| formula | case | theory | remark | result |
|---|---|---|---|---|
| slab model of the tetragonal HfO₂ (101) surface (P42/nmc, free-standing, 8 cation layers) | indices based on a 3.6 × 3.6 × 5.2 Å unit cell, F substituted for 4 O per 45 Å² on each face, 2 F per O removed | one-shot HSE06 on r2SCAN+rVV10 orbitals and geometries | not checked against measurements; it may have no barrier to the lower form; only metastable; the k-mesh can miss a band edge | E_vac − E_VBM at the surface with the higher E_vac 9.00 eV; ionisation energy on the lower-vacuum-level side 8.85 eV; χ (face with higher E_vac) 3.03 eV; electron affinity (EA) on the lower-vacuum-level side 2.87 eV; computed bandgap energy (counting any surface states) 5.98 eV |
| gas-phase dissociation TeCl(NMe2)⁺ → Te(NMe2)⁺ + Cl | - | ωB97M-V//ωB97X-D3(BJ) | not checked against measurements; spin-contaminated | E_diss at 0 K 2.38 eV |